Simulation summary

Sc₃ZrO (Cm)
functional: r²SCAN
ρ_calc: 4.19 g/cm^3
energy relative to the most stable decomposition products: 34 meV atom⁻¹
E_coh: 5.38 eV/atom
electronic density of states at the Fermi level N(EF): 0.59 per eV per atom

MoPt₃Si₄ (Pnma), (013) surface plane
functional: PBEsol
surface energy per unit area: 1.91 J m-2